Formula	Functional	Remark	Result
a-SiAsTe (atomic ratio Si:As:Te = 37:6:57)	r2SCAN	a learned potential made the glass	static dielectric constant 11.4
a-Ta19.8Ti5.7Zr4.5O70	r2SCAN with HSE06's shift	a learned potential made the glass	theoretical Tauc gap 4.51 eV; refractive index at 633 nm 2.145
a-GeAsTeSe (atomic ratio Ge:As:Te:Se = 28:6:20:46)	r2SCAN with HSE06's shift	a learned potential made the glass; this method failed a lab check: Tauc gap, between like materials	theoretical Tauc gap 1.03 eV
a-Zn25W7.8Ge6.2O60.9	r2SCAN with HSE06's shift	a learned potential made the glass	theoretical Tauc gap 3.84 eV; refractive index at 633 nm 1.955
a-Ga28.7Zn7.9In5O58.4	r2SCAN	a learned potential made the glass	static dielectric constant 12.7
a-PTeSe (atomic ratio P:Te:Se = 5:10:85)	r2SCAN+rVV10	a learned potential made the glass	density 4.313 g/cm³; Young's modulus 12.8 GPa; mean coordination 2.08; mean bond length 2.397 Å; formation energy 0.0882 eV/atom
amorphous La60Zr40 oxide	r2SCAN+rVV10	a learned potential made the glass	density 6.001 g/cm³; Young's modulus 105 GPa; mean coordination of the cations 6.60; mean bond length 2.346 Å; formation energy -3.72 eV/atom
a-Ti26.6Nb4.7Pb2O66.8	r2SCAN+rVV10	a learned potential made the glass	density 4.448 g/cm³; Young's modulus 117 GPa; mean coordination of the cations 5.75; mean bond length 1.991 Å; formation energy -3.15 eV/atom
a-GeSbTe (atomic ratio Ge:Sb:Te = 42:26:32)	r2SCAN+rVV10	a learned potential made the glass	density 5.686 g/cm³; Young's modulus 35.8 GPa; mean coordination 3.18; mean bond length 2.690 Å; formation energy 0.0946 eV/atom
FeCoBP amorphous alloy (atomic ratio Fe:Co:B:P = 65:23:7:5)	r2SCAN	a learned potential made the glass	density 7.662 g/cm³; mean coordination 12.4; mean bond length 2.532 Å; formation energy 0.00411 eV/atom
amorphous Hf76Al24 oxynitride with 50% N	r2SCAN+rVV10	a learned potential made the glass	density 8.837 g/cm³; Young's modulus 173 GPa; mean coordination of the cations 5.54; mean bond length 2.083 Å; formation energy -2.58 eV/atom
a-SiC0.667 (2.266 g/cc)	r2SCAN+rVV10	a learned potential made the glass	Young's modulus 144 GPa; mean bond length 2.016 Å; formation energy 0.337 eV/atom; pressure -7.8 GPa
a-AgSbSe (atomic ratio Ag:Sb:Se = 5:45:50)	r2SCAN with HSE06's shift	a learned potential made the glass; this method failed a lab check: Tauc gap, between like materials	theoretical Tauc gap 0.969 eV
a-GeTeSe (atomic ratio Ge:Te:Se = 25:40:35)	r2SCAN with HSE06's shift	a learned potential made the glass	refractive index at 1550 nm 3.321
a-Si22.6P6.9Al3.3O67.3	r2SCAN+rVV10	a learned potential made the glass	density 2.331 g/cm³; Young's modulus 66.0 GPa; mean coordination of the cations 4.02; mean bond length 1.616 Å; formation energy -2.82 eV/atom
a-SiS (atomic ratio Si:S = 37:63)	r2SCAN with HSE06's shift	a learned potential made the glass	refractive index at 1550 nm 1.877
amorphous Al40.5Si26.5La22Y11 oxide	HSE06	a learned potential made the glass	theoretical gap with tail states 5.58 eV
amorphous Si56Al23B21 oxynitride with 36% N	r2SCAN	a learned potential made the glass	static dielectric constant 6.14
a-InSnS (atomic ratio In:Sn:S = 11:7:82)	r2SCAN with HSE06's shift	a learned potential made the glass	refractive index at 1550 nm 2.432
CoTaB amorphous alloy (atomic ratio Co:Ta:B = 85:8:7)	r2SCAN	a learned potential made the glass	density 9.790 g/cm³; mean coordination 12.4; mean bond length 2.506 Å; formation energy 0.0733 eV/atom
a-Zn28.5W8Si3.6O59.8	r2SCAN	a learned potential made the glass	static dielectric constant 12.8
a-GeAsSbTe (atomic ratio Ge:As:Sb:Te = 27:23:18:32)	r2SCAN with HSE06's shift	a learned potential made the glass	refractive index at 1550 nm 4.926
a-GaGeS (atomic ratio Ga:Ge:S = 15:34:51)	r2SCAN+D3	a learned potential made the glass	theoretical gap without tail states 1.73 eV
a-Al15.3La13.6Si6.2Ta2.6O62.3	r2SCAN	a learned potential made the glass	formation energy -3.328 eV/atom